Calculated properties

Formula; Symmetry; Method; Result
GaInCu; No. 129; r2SCAN; "colour CIELAB (L*) 90; colour CIELAB (a*) -5; colour CIELAB (b*) -4; colour CIELAB (C*) 7"
Ba3Zr2VO9; C2/m; r²SCAN+U; "gap slope with pressure -17.8 meV/GPa; computed gap slope with log volume 2.86 eV; computed least direct gap slope with log volume 2.69 eV; log moment slope with log volume 0.69; hydrostatic bulk modulus 161 GPa"
Y3La5P8; No. 166; r²SCAN+rVV10; "shear modulus 53.0 GPa; Young's modulus 131 GPa; Poisson ratio 0.23; density 4.86 g/cm³; hydrostatic bulk modulus 81.5 GPa; universal anisotropy index 0.54"
UKBr6; No. 9; r²SCAN+rVV10; "electron density of states mass 7.9 m_e; effective density of conduction states at 300 K 5.6e+20 per cm³; distance to the next conduction band of its spin 0.00 eV; hole density of states mass 24 m_e; effective density of valence states at 300 K 2.9e+21 per cm³; distance to the next valence band of its spin 0.00 eV"